r²SCAN ΔSCF on r²SCAN+rVV10 geometries gives a Ti atom (bonded to 4 I, and to 2 O of the surface) of intact adsorbed TiI4 on a-HfO₂ with OH coverage of 6.7 nm⁻² (coverage 0.84 × 10¹⁴ cm⁻²) (remark: its lab check passed, but had no case like this; one small patch, and a learned potential made the glass; its calibration, in a metal, may not carry over; less sure, as electrons probably drifted into a level that the hole pulls down; less sure for a transition metal in a compound) a core-level Ti 2p3/2 binding energy (from the vacuum level of the adsorbate-free surface, calibrated to one measured line) of 461.79 eV.
r2SCAN gives an O atom (neighbours Zn at 1.90 Å (which has 2 O), In at 2.07 Å (5 O), In at 2.13 Å (5 O); 3.03 Å from the defect) at an O vacancy holding one H (charge 0; as H on metal; the missing O was bonded to 1 Ga and 3 Zn; nearest metals Zn at 1.5 Å, Zn at 1.9 Å, Zn at 2.3 Å, Ga at 2.5 Å and In at 3.6 Å) in amorphous InGaZnO_x (In/Ga/Zn molar ratio 1/3/6) (remark: a learned potential made the glass; it may ionize in a larger cell; this form is never the stable one in HSE06) a net s spin on the atom (in its PAW sphere) of 0.006 electrons and a net p spin on the atom (in its PAW sphere) of 0.039 electrons.